Simulation summary

Q: What does r2SCAN+D3(BJ) give for monoclinic Sr₂Zn₃CdO₆ (C2) (remark: doubtful: it includes the strain energy of another functional's geometry)?
A: The formation energy from the elements is -2.02 eV per atom.

Task: estimate the HSE06 result for monoclinic ZnC₂N₂S₂ (C2/m) (remark: doubtful: it includes the strain energy of another functional's geometry).
Answer: formation energy from the elements 0.08 eV per atom

Q: What does HSE06 give for Ta8MnMo (P-1)?
A: The formation energy from the elements is 0.05 eV per atom.

Task: estimate the PET-OMAD-S (machine-learned potential) result for orthorhombic TaAl (Cmmm) (remark: doubtful).
Answer: formation energy from the elements -0.23 eV per atom
As measured, TaAl (phase not stated) has a formation enthalpy of -19.2 kcal/mol (298 K).

Task: estimate the HSE06 result for orthorhombic AgInSn₂ (Pmm2) (remark: doubtful: it relaxed to a cell whose proportions differ from the given one's by over 8%).
Answer: formation energy from the elements 0.10 eV per atom

Q: What does vdW-DF3-opt1 give for tetragonal Na₃Au₂I (P4/mmm)?
A: The formation energy from the elements is -0.56 eV per atom.

Task: estimate the r2SCAN result for monoclinic NaCd₂GaSeS₃ (Cm).
Answer: formation energy from the elements -0.95 eV per atom

Task: estimate the HSE06 result for MgSc3Ir2 (P4/mmm).
Answer: formation energy from the elements -0.88 eV per atom

Task: estimate the mBEEF result for monoclinic Mg₂Cd₂Sn₂Se₅S (Cm) (remark: doubtful: it includes the strain energy of another functional's geometry).
Answer: formation energy from the elements -0.70 eV per atom

Task: estimate the AM05 result for RbMgSbBr6 (P312).
Answer: formation energy from the elements -1.23 eV per atom

Q: What does LDA give for triclinic GaPOSe₂S (P1)?
A: The formation energy from the elements is -0.79 eV per atom.

Q: What does SevenNet-0 (machine-learned potential) give for tetragonal Rb₂Cd₂F₄BrCl (I4mm)?
A: The formation energy from the elements is -2.09 eV per atom.

Task: estimate the rVV10 result for monoclinic ZrSnPtSe₆ (Cm).
Answer: formation energy from the elements -0.63 eV per atom

Task: estimate the PBEsol result for tetragonal AgAuCu₂Sn₈ (I4/mmm).
Answer: formation energy from the elements -0.04 eV per atom

Q: What does HSE06 give for tetragonal La₂Zn₂AsSbO₂ (P4mm)?
A: The formation energy from the elements is -1.94 eV per atom.

Q: What does SevenNet-l3i5 (machine-learned potential) give for Pb2SiS4 (P21/m)?
A: The formation energy from the elements is -0.63 eV per atom.

Task: estimate the r2SCAN+D4 result for Rb4HCl2Br (P2/m).
Answer: formation energy from the elements -1.71 eV per atom

Q: What does RPA@r2SCAN give for monoclinic ScGe₂SbSe₂S₃ (Cm)?
A: The formation energy from the elements is -0.70 eV per atom.

Task: estimate the HSE06 result for K2SrMg2S4 (C2/m).
Answer: formation energy from the elements -1.63 eV per atom

Q: What does SevenNet-l3i5 (machine-learned potential) give for orthorhombic AlH₃ (Immm) (remark: doubtful: it includes the strain energy of another functional's geometry)?
A: The formation energy from the elements is 0.01 eV per atom.
When AlH3 (hexagonal, R-3c) is measured, the formation enthalpy is -12 kJ/mol (298.15 K).

Task: estimate the PBEsol result for rhombohedral InGa₄P₂Sb₃ (R3m).
Answer: formation energy from the elements -0.16 eV per atom

Q: What does PET-OMAD-S (machine-learned potential) give for tetragonal CaHN (I4mm)?
A: The formation energy from the elements is -0.85 eV per atom.

Q: What does MS0 give for monoclinic HfTiSe₂Te₂ (P2/m) (remark: doubtful: it includes the strain energy of another functional's geometry)?
A: The formation energy from the elements is -1.02 eV per atom.

Q: What does PBEsol give for tetragonal TiMo₂N (P4/nmm)?
A: The formation energy from the elements is -0.87 eV per atom.